Computed values

We ran HSE on a two-dimensional structure of U₂O₄BrCl and found that its electron affinity (EA) is 5.1 eV.
When the RbSrSb(100) surface in P4/nmm (14.0 Å thick) is calculated with HSEsol, the electron affinity (EA) is 2.3 eV.
We ran r²SCAN on the In₂Al₃P₂As₃(100) surface in Imm2 (6.1 Å thick) and found that its electron affinity (EA) is 4.8 eV.
We ran vdW-DF-cx on a sheet of W2Mo3S10 in Cm (2 layers) (remark: doubtful) and found that its electron affinity (EA) is 4.4 eV.
We ran HISS on the KInGe₂O₆(001) surface in C2/c (5.4 Å thick) and found that its electron affinity (EA) is 4.3 eV.
We ran r²SCAN on a two-dimensional structure of C₃NH₅Br and found that its electron affinity (EA) is 2.8 eV.
We ran MS0 on a (010) film of Cu2SnS3 (about 11 Å thick (on the ordered crystal's own axes), with Se for the outermost S) and found that its electron affinity (EA) is 4.4 eV.
When a slab cut parallel to the (100) plane of CsRbCaCl₄ (about 8 Å thick, with cadmium in place of the outermost calcium) is calculated with GGA-PBEsol, the electron affinity (EA) is 2.8 eV.
We ran HSE on a (010) film of CdGeN2 (about 14 Å thick (on the ordered crystal's own axes)) and found that its electron affinity (EA) is 4.3 eV.
We ran r2SCAN+D3(BJ) on the SrAs₂O₆(101̄1) surface in P6₃/mcm (7.9 Å thick) and found that its electron affinity (EA) is 3.5 eV.
We ran HSE12s+SOC on a slab cut parallel to the (001) plane of Lu₂ZrO₅ (approximately 11 Å thick, indexed in the unit cell of the ordered structure) and found that its electron affinity (EA) is 1.1 eV.
We ran HSE06+D3(BJ) on a two-dimensional structure of CuAsO₂ in P1̄ (N = 3 layers) and found that its electron affinity (EA) is 2.7 eV.
When the (100) surface of CsRbOsO4 in I-4 (13.2 Å film) is calculated with mBEEF, the electron affinity (EA) is 3.2 eV.
We ran HSE on the PbFCl-type gadolinium oxychloride(100) surface (9.7 Å thick) and found that its electron affinity (EA) is 1.3 eV.
We ran LDA on the Sr₂CdPAs(110) surface in Cmc2₁ (12.6 Å thick) and found that its electron affinity (EA) is 2.6 eV.
When the gadolinium niobate(001) surface in P2/c (10.6 Å thick) is calculated with HSE03, the electron affinity (EA) is 3.2 eV.
We ran r2SCAN+rVV10 on the Lu₂MoO₆(101) surface in I4̄2m (7.7 Å thick) and found that its electron affinity (EA) is 3.1 eV.
We ran HSE06@PBE on a sheet of WMoSSe3 in Pm (1 layer) (remark: doubtful) and found that its electron affinity (EA) is 3.7 eV.
When the CsAuTeSe₂(001) surface in C2/c (10.9 Å thick) is calculated with GGA-PBEsol, the electron affinity (EA) is 3.6 eV.
We ran revTPSS on S substituting for Te in a sheet of WTe2 (1 in 24) (remark: doubtful) and found that its electron affinity (EA) is 3.8 eV.
We ran r²SCAN on the K₂Pb₂Ge₂O₇(101̄0) surface in P3̄ (15.0 Å thick) and found that its electron affinity (EA) is 2.1 eV.
We ran HISS on the Ba₃Sc₂Bi₄(010) surface in C2/m (9.9 Å thick) and found that its electron affinity (EA) is 3.1 eV.
We ran HSE on the Fe₅O₈(110) surface in C2/m (4.8 Å thick) (remark: doubtful) and found that its electron affinity (EA) is 5.0 eV.
We ran r²SCAN on the (11-20) surface of ZnInAsTe in R3m (6.4 Å film) and found that its electron affinity (EA) is 4.2 eV.
Experiment gives Ga2O3 (C2/m) an electron affinity of 4 eV. We ran HSE06@PBE on the (0001) surface of α-Ga2O3 in R-3c (4.5 Å film) and found that its electron affinity (EA) is 3.3 eV.
When the (010) surface of CaAl2O4 in P21/m (5.7 Å film) is calculated with HSEsol, the electron affinity (EA) is 1.2 eV.
We ran GGA-PBEsol on the Mg₂Cd₃SSe₄(112̄0) surface in R3m (8.4 Å thick) and found that its electron affinity (EA) is 4.1 eV.
When the In₅NP₂As₂(010) surface in Cm (8.2 Å thick) is calculated with GGA-PBEsol, the electron affinity (EA) is 4.2 eV.
We ran HISS on the Mg₄MnSTe₄(100) surface in I4̄ (19.7 Å thick) and found that its electron affinity (EA) is 3.8 eV.
When the K₂Na₂HgAs₂(112̄0) surface in R3̄m (8.0 Å thick) is calculated with HISS, the electron affinity (EA) is 2.4 eV.
We ran r2SCAN+D3(BJ) on a two-dimensional structure of TiSn₂S₆ in P3̄1m (N = 2 layers) and found that its electron affinity (EA) is 6.2 eV.
When a two-dimensional structure of ScAlCl₆ in R3 (N = 2 layers) is calculated with r²SCAN, the electron affinity (EA) is 4.0 eV.